Computed values

- (101) surface of α-cristobalite SiO2 with 4.9 Q³ silanols/nm², band of the O-C stretch of CH3 bonded to O (one mode per cell) at the reacting site after the step O-H* + SiMe3(OMe) → O-SiMe2(OMe)* + CH4, supercell cross-section 1.6 nm²: DFT (PBEsol) (remark: not checked against measurements; the product may have lower forms; rough, from few k-points) infrared intensity (per cell, summed over both in-plane directions) 200 km/mol
- Ga2O3 with an amorphous structure, O atom (bonded to 3 Ga; 3.43 Å from the defect) at an O vacancy (charge +2; the missing O was bonded to 3 Ga; nearest metals Ga at 1.7 Å, Ga at 2.0 Å, Ga at 2.8 Å, Ga at 3.3 Å and Ga at 3.3 Å): HSE06 on r2SCAN geometries (remark: such values missed their lab check; a learned potential made the glass; includes a lasting rearrangement of the glass) quadrupole coupling C_Q of ¹⁷O 5.67 MHz
- non-crystalline In-Zn oxide of metal composition In:Zn = 2:1, In atom (bonded to 6 O; 3.94 Å from the defect) at an O vacancy holding one H (charge +1; as H on metal; the missing O was bonded to 3 In and 1 Zn; nearest metals In at 2.1 Å, In at 2.2 Å, In at 2.5 Å, Zn at 2.7 Å and In at 3.6 Å): DFT (r2SCAN) (remark: not checked against measurements; a learned potential made the glass; includes a lasting rearrangement of the glass; without the cell's charged background, about 0.2 eV higher per unit of positive charge; with the core hole its sign may differ) initial-state In 1s binding-energy shift (relative to its element's mean in the defect-free film) 0.10 eV, initial-state In 1s binding-energy shift (relative to the same atom without the defect) -0.12 eV
- bare (101) surface of anatase TiO2, reaction H2O → OH* + H* (dissociative adsorption), slab area 1.16 nm² per cell: RPBE//r2SCAN+rVV10 (remark: not checked against measurements) adsorption energy before reaction (negative if bound) -0.46 eV, reaction energy (from the separated reactants to the product) -0.10 eV, reaction energy (from the separated reactants to the product, at the best site found) -0.07 eV
- reaction HI* → H* + I* on Ru(0001) precovered with 1.9 (MeCp) per nm², cell cross-section 1.59 nm^2: rev-vdW-DF2 (remark: this method missed its lab check on clean surfaces' barriers; any barrier to entering the layer is left out) energy of the transition state relative to the gas-phase reactant -0.59 eV
- the transition state of the gas-phase reaction CoCp2 + Si(OCH3)(OSiH3)3 → Co(CH3O)Cp + Si(OSiH3)3(cyclo[CHCHCHCHCH]), quartet path; second reactant: a molecular model of a methoxy group; surface modeled: silica: ωB97X-D3(BJ) (remark: another of the model's groups binds in the highest saddle, which may lie too low) net spin population on the first reactant's atoms 2.91
- amorphous In-Ga-Zn oxide (In:Ga:Zn = 1:3:6), Zn atom (neighbours O at 1.96, 1.98 and 2.05 Å; H at 1.58 Å; nearest metal Zn at 2.87 Å; 1.58 Å from the defect) at interstitial H (charge -1; as H on metal; nearest metals Zn at 1.6 Å, In at 2.2 Å, Zn at 2.6 Å, Ga at 2.7 Å and Ga at 3.1 Å): LAK ΔSCF on r2SCAN geometries (remark: not checked against measurements; a learned potential made the glass; usually not the lowest form at this charge; includes a lasting rearrangement of the glass; without the cell's charged background, about 0.2 eV higher per unit of positive charge) core-level Zn 2p binding-energy shift (relative to its element's mean in the defect-free film) 0.05 eV
- alpha-gallium mononitride, complex formed by an O-on-N substitution and a Mn-on-Ga substitution, charge +1, spin 2, about Cs symmetry, nucleus: Mn with 3 N at 1.93 to 1.94 Å and 1 O at 2.15 Å, part of the defect and with the most spin: DD-PBE0 on HSE06 geometries (remark: not checked against measurements) quadrupole coupling eQVzz/h of ⁵⁵Mn 66.6 MHz
- free-standing (111) slab of polar orthorhombic (Pca21) HfO2 with 5 cation layers, polar along c, 1 N_O (positive face) and 1 F_O (negative face) per 45 Å² surface cell: r2SCAN+rVV10 (remark: not checked against measurements) change from the bulk in the spacing between cation layers 1 and 2 (counted from the polarization's positive face) -1.1 %, change from the bulk in the spacing between cation layers 2 and 3 (counted from the polarization's positive face) 0.1 %
- amorphous In-Ga-Zn-O (In:Ga:Zn = 1:2:1), O atom (bonded to 1 In and 2 Ga at 1.82 to 2.20 Å), defect-free, melt-quenched sample 6: HSE06 on r2SCAN geometries (remark: such values missed their lab check; a learned potential made the glass) quadrupole coupling C_Q of ¹⁷O 4.15 MHz
- organosilicate glass (SiCOH) with CH2 as a quarter of its bridges (modelled as Si32C16O48H32), reaction Si-C + HBr → Si-Br + H-C of one molecule with one Si-C bond, at one 1.85 Å bond picked as typical, with the attacked Si bonded to 2 O and 2 C, and the leaving C to 2 H and 2 Si at angles of 110°, 110° and 111° to the bond: PBE0-D3(BJ) on r2SCAN+rVV10 geometries (remark: the same calculation in r2SCAN+rVV10 missed its lab check on reaction energies; the glass is a bond-switching model) reaction energy (from the free gas and the empty glass, negative if favourable) -0.02 eV
- dissociation of SiCl4* into SiCl3* and Cl* on the Si-terminated (112) surface of tetragonal WSi2 precovered with 8.0 Cl atoms/nm², cell cross-section 1.24 nm^2: optB88-vdW//rev-vdW-DF2 (remark: the same calculation in rev-vdW-DF2 missed its lab check on clean surfaces' barriers; the layer has a lower arrangement that the search missed; the barrier may be too high, as the path starts above the reactants' lowest state; the surface itself rearranges; the layer rearranges into a higher form than its reference, and a lower one may exist; may include a further rebuilding of the surface; the clean surface's value is doubtful; it binds differently on the clean surface) energy of the transition state less that on the clean surface, both relative to the gas 2.63 eV
- amorphous In-Ga-Zn-O (In:Ga:Zn = 2:1:2), O atom (bonded to 2 In and 1 Ga; 3.95 Å from the defect) at an O vacancy holding two H (charge +2; as one H on metal and a hydroxyl; the missing O was bonded to 1 In, 1 Ga and 1 Zn; nearest metals Ga at 1.7 Å, In at 2.3 Å, Zn at 2.4 Å, In at 3.3 Å and Zn at 3.4 Å): LAK on r2SCAN geometries (remark: such values missed their lab check; a learned potential made the glass) quadrupole coupling C_Q of ¹⁷O 5.29 MHz
- amorphous InGaZnO4 with 6.9 OH per nm², C atom (bonded to 3 H and In; C-In 2.20 Å) of intact adsorbed (3-dimethylaminopropyl)dimethylindium, coverage 0.86 per nm²: HSE06 ΔSCF on r2SCAN+rVV10 geometries (remark: its lab check passed, but had no case like this; one small patch, and a learned potential made the glass; the surface is metastable, as it has a lower form; partly dissociated, with a bond stretched by over 18%; a bond of the surface opens) core-level C 1s binding energy (from the vacuum level of the adsorbate-free surface, calibrated to one measured line) 288.39 eV
- Si–O bond-breaking reaction of H3PO4 with the hafnium silicate cluster Si(OH)3-OHf(OH)3 in water, 3 additional explicit water molecules, 1 M etchant, associative mechanism: ωB97M-V/SMD//B3LYP-D4 (remark: this method missed its lab check; includes the metal's uptake of water; the metal may hold too few waters; forms with a further bridge, which can be much lower, were left out) electronic energy of the first transition state relative to the separated reactants (Si-O forms and H transfer) -104.7 kJ/mol, electronic energy of the first intermediate relative to the separated reactants (adduct) -120.9 kJ/mol, electronic energy of the second transition state relative to the separated reactants (H transfer) -98.9 kJ/mol, electronic energy of the second intermediate relative to the separated reactants (adduct) -111.6 kJ/mol, electronic energy of the third transition state relative to the separated reactants (H transfer) -108.4 kJ/mol
- α-Al2O3 (0001) (hydroxylated, bridging OH: 15.3 nm⁻²), surface O atom (bonded to H and 2 Al, and to Hf of the adsorbate; donating 2 H bonds to O; 0.1 Å above the adsorbate-free surface's top heavy atom) beside the adsorbed product of the step O-H* + HfI4 → O-HfI3* + HI, surface coverage 0.73 nm⁻²: PBEsol ΔSCF on r2SCAN+rVV10 geometries (remark: its lab check passed, but had no case like this; the product may have lower forms) core-level O 1s binding energy (from the vacuum level of the adsorbate-free surface, calibrated to one measured line) 535.94 eV, core-level O 1s binding-energy shift (relative to the substrate's own line) 1.60 eV
- the first transition state in the aqueous cleavage of the Si-N bond of Si(OH)3-NH2 (a cluster model of silicon nitride) by H3PO4, no further explicit waters, etchant at 1 mol/L, associative path; at this point: Si-O forms: ωB97M-V/SMD//B3LYP-D4 Si-N Wiberg bond order (bond to the leaving group) 0.56, intrinsic atomic orbital charge on the central Si 1.93 e, intrinsic atomic orbital charge on the leaving N -0.79 e, Si-O Wiberg bond order (forming bond) 0.04
- octafluorocyclobutane adsorbed on fluorinated wurtzite ZnO(10-10), with 11.9 F per nm², molecularly adsorbed at 0.75 per nm²: RPBE-D3//r2SCAN+rVV10 (remark: not checked against measurements; the surface is metastable, as it has a lower form) adsorption energy (negative if bound) -0.21 eV
- bare SnO2(110) in the rutile structure, ordered monolayer of the carboxylic acid C3H6O2 (R-COOH → RCOO* + H*, R = ethyl, H* on a surface anion), molecular coverage 2.33 nm⁻², 1 per periodic cell: r2SCAN+rVV10 on rev-vdW-DF2 geometries (remark: this kind of calculation missed its lab check; sensitive to the slab's thickness; such changes were mostly too negative) change in work function on coating (the step in the vacuum level, with no band bending) -2.24 eV
- non-crystalline Ga-Zn oxide of metal composition Ga:Zn = 1:5, Zn atom (neighbours O at 1.90, 1.92 and 2.00 Å; H at 1.69 Å; nearest metal Zn at 2.77 Å; 1.69 Å from the defect) at interstitial H (charge -1; as H on metal; nearest metals Zn at 1.7 Å, Ga at 1.8 Å, Zn at 2.2 Å, Zn at 3.0 Å and Zn at 3.1 Å): r2SCAN ΔSCF (remark: not checked against measurements; a learned potential made the glass; usually not the lowest form at this charge; without the cell's charged background, about 0.2 eV higher per unit of positive charge) core-level Zn 2p binding-energy shift (relative to its element's mean in the defect-free film) -0.23 eV
- the reaction IrO(chd)* → Ir(chd)* + O* on Ir(111), chd: 1,3-cyclohexadiene: harmonic transition-state theory on optB88-vdW//rev-vdW-DF2 (remark: the same calculation in rev-vdW-DF2 missed its lab check on barriers; an adsorbate's ring lies on the surface, and has nearly left its metal) log10 of the forward rate constant in s⁻¹ (200 °C) 10.1, log10 of the forward rate constant in s⁻¹ (300 °C) 10.7, log10 of the forward rate constant in s⁻¹ (400 °C) 11.2
- Mo_i in amorphous Y2O3, in charge state 0, mean value across supercells: PBEsol on r2SCAN geometries (remark: not checked against measurements; a learned potential made the glass; a saddle is unconfirmed; may be too low, as a lower state was found; a lower path may be missing) barrier to migrate 10 Å from its lowest site 3.88 eV
- aqueous conversion of [Sn(C2H3O2)2(OH)2(H2O)2] (octahedral, singlet, ligand bound by 2 carboxyl O) to [Sn(C2H3O2)2(OH)2(H2O)] (octahedral, singlet, ligand bound by 3 carboxyl O), balanced by liquid water; ligand, in any protonation state: acetate: r2SCAN-D4/SMD//B3LYP-D4 with no outer waters (remark: not checked against measurements) standard Gibbs energy change at 25 °C -1.5 kJ/mol
- the gas-phase oxygen transfer Ru(CH3)Cp(CO) + N2O → RuO(CH3)Cp(CO) + N2: ωB97M-V//ωB97X-D3(BJ) (remark: this method missed its lab check on activation energies; one step's saddle wasn't found in DFT; a far lower saddle may exist) transition-state enthalpy at 298 K (relative to the separated reactants, triplet path, step 1 of 2) 125.9 kJ/mol